DFT results

With ωB97X-D3(BJ), we obtain for gaseous Nb(SH)3⁺ (doublet, cation of: tris(sulfanyl)niobium) a distance from the Nb centre to the nearest ligand S atom of 2.264 Å, a longest center-to-ligand Nb–S distance of 2.279 Å, a smallest S–Nb–S bond angle of 107 degrees and a largest ∠S–Nb–S of 113 degrees. Calculations on gaseous Nb(SH)5 (name: pentakis(sulfanyl)niobium) with ωB97X-D3(BJ) yield a distance from the Nb centre to the nearest ligand S atom of 2.324 Å, a longest center-to-ligand Nb–S distance of 2.391 Å, a smallest S–Nb–S bond angle of 79 degrees and a largest ∠S–Nb–S of 156 degrees.